At the TASK level, orthorhombic ordered ZnZr0.5Ti0.5N2 (space group Pmc2_1, No. 26) shows a theoretical TASK band gap indirectness (E_dir − Eg) of 0.16 eV.

At the TASK level, rhombohedral Li4LuMgP3 (space group R3m, No. 160) shows a theoretical TASK band gap indirectness (E_dir − Eg) of 0.93 eV.

At the TASK level, HgCd3As2Br2 (space group P2/m) shows a theoretical TASK band gap indirectness (E_dir − Eg) of 0.04 eV.

According to TASK, wurtzite gallium(III) phosphide (space group P6_3mc, No. 186) has a theoretical TASK band gap indirectness (E_dir − Eg) of 0.00 eV.

At the TASK level, GeSi2P4 (space group I-42m) shows a theoretical TASK band gap indirectness (E_dir − Eg) of 0.48 eV.

At the TASK level, trigonal In2S5Zr (space group P-3m1, No. 164) shows a theoretical TASK band gap indirectness (E_dir − Eg) of 0.49 eV.

According to TASK, monoclinic Ag4PS6Sb (space group Cm, No. 8) has a theoretical TASK band gap indirectness (E_dir − Eg) of 0.00 eV.

According to TASK, monoclinic Ag2AsCd2GaSe6 (space group Cm, No. 8) has a theoretical TASK band gap indirectness (E_dir − Eg) of 0.01 eV.

At the TASK level, tetragonal AgOTeY (space group P4/nmm, No. 129) shows a theoretical TASK band gap indirectness (E_dir − Eg) of 0.06 eV.

At the TASK level, trigonal ordered K0.5Li0.5NbSe2 (space group P-3m1, No. 164) shows a theoretical TASK band gap indirectness (E_dir − Eg) of 0.31 eV.

According to TASK, trigonal GeO6SiSn (space group P312, No. 149) has a theoretical TASK band gap indirectness (E_dir − Eg) of 0.10 eV.

According to TASK, In4O5(NO3)2 (space group C2/c) has a theoretical TASK band gap indirectness (E_dir − Eg) of 0.00 eV.

According to TASK, orthorhombic BaMgS3Zn (space group Pmn2_1, No. 31) has a theoretical TASK band gap indirectness (E_dir − Eg) of 0.00 eV.

According to TASK, orthorhombic O3Rb2Sn2 (space group Pnma, No. 62) has a theoretical TASK band gap indirectness (E_dir − Eg) of 0.06 eV.

At the TASK level, orthorhombic Al2O5Si (space group Cmcm, No. 63) shows a theoretical TASK band gap indirectness (E_dir − Eg) of 0.00 eV.

According to TASK, triclinic Al16Ba8O31 (space group P1, No. 1) has a theoretical TASK band gap indirectness (E_dir − Eg) of 0.06 eV.

According to TASK, Sb2SeS2 (space group Pnma) has a theoretical TASK band gap indirectness (E_dir − Eg) of 0.07 eV.

At the TASK level, monoclinic AlBr4Cl2Sc (space group C2, No. 5) shows a theoretical TASK band gap indirectness (E_dir − Eg) of 0.07 eV.

According to TASK, rhombohedral LiO2Ta (space group R3m, No. 160) has a theoretical TASK band gap indirectness (E_dir − Eg) of 0.00 eV.

At the TASK level, GaN (space group P42/mnm) shows a theoretical TASK band gap indirectness (E_dir − Eg) of 0.00 eV.

According to TASK, tetragonal Ag4MoO4 (space group I-4, No. 82) has a theoretical TASK band gap indirectness (E_dir − Eg) of 0.28 eV.

At the TASK level, tetragonal MgGeN2 (magnesium germanium nitride) (space group P-4m2, No. 115) shows a theoretical TASK band gap indirectness (E_dir − Eg) of 0.05 eV.

According to TASK, CsZnF3 (space group P63/mmc) has a theoretical TASK band gap indirectness (E_dir − Eg) of 0.00 eV.

According to TASK, orthorhombic Ag2AsIn3S4 (space group Cmc2_1, No. 36) has a theoretical TASK band gap indirectness (E_dir − Eg) of 0.00 eV.

According to TASK, BeAl2SiAs4 (space group I-42m) has a theoretical TASK band gap indirectness (E_dir − Eg) of 0.00 eV.

According to TASK, rhombohedral F6ThZn (space group R-3m, No. 166) has a theoretical TASK band gap indirectness (E_dir − Eg) of 0.04 eV.

According to TASK, orthorhombic Be3Te4Zn (space group I2_12_12_1, No. 24) has a theoretical TASK band gap indirectness (E_dir − Eg) of 0.15 eV.

According to TASK, monoclinic As2Cd3Ga2P2S4Si2 (space group P2, No. 3) has a theoretical TASK band gap indirectness (E_dir − Eg) of 0.00 eV.

At the TASK level, rhombohedral GeSc2Se4 (space group R-3m, No. 166) shows a theoretical TASK band gap indirectness (E_dir − Eg) of 0.16 eV.

According to TASK, orthorhombic Ge2La3N11Si2Ti2 (space group Pba2, No. 32) has a theoretical TASK band gap indirectness (E_dir − Eg) of 0.19 eV.

At the TASK level, trigonal ordered GaTe0.25Se0.75 (space group P3m1, No. 156) shows a theoretical TASK band gap indirectness (E_dir − Eg) of 0.00 eV.

At the TASK level, hexagonal ordered InSe0.75S0.25 (space group P6_3mc, No. 186) shows a theoretical TASK band gap indirectness (E_dir − Eg) of 0.00 eV.